Calculated properties

formula & system & method & lattice thermal conductivity along the most conductive direction at 700 K (BTE, r2SCAN) [W/mK] & mean κ$_{lat}$ at 700 K with no phonon–isotope scattering (r2SCAN phonon BTE) [W/mK] & relative weight of four-phonon processes in the scattering of heat-conducting phonons at 700 K (r2SCAN Boltzmann transport) [%] & mean free path above which phonons carry half of the heat at 700 K (Boltzmann transport, r²SCAN) [nm] & BTE-calculated LTC along the a axis at 700 K using r2SCAN [W/mK] & κ$_{lat}$,b (700 K, BTE, r2SCAN) [W/mK] \\
\hline
CaFe2O4-type SrY$_{2}$O$_{4}$ & temperature: 700 & r2SCAN & 3.01 & 2.05 & 19.4 & 7.8 & 1.62 & 3.01 \\